First-principles data

At the B3LYP-D4/C-PCM level, the second transition state in the aqueous cleavage of the Si-O bond of Si(OH)3-OSi(OH)3 (a cluster model of SiO2) by OH⁻ with N(CH3)4⁺ (3 further explicit waters, etchant at 1 mol/L, its parts already together, associative path; at this point: Si-O breaks) shows a Si-O distance (bond to the leaving group) of 2.231 Å and a magnitude of the imaginary frequency of 156 cm-1.

At the B3LYP-D4/C-PCM level, the second transition state in the aqueous cleavage of the Si-O bond of Si(OH)-O at a bridgehead of the cage Si(OSiH2O)3SiH (a cluster model of SiO2) by HF (3 further explicit waters, etchant at 1 mol/L, associative path; at this point: Si-O breaks and H transfer) shows a Si-O distance (bond to the leaving group) of 1.894 Å and a magnitude of the imaginary frequency of 554 cm-1.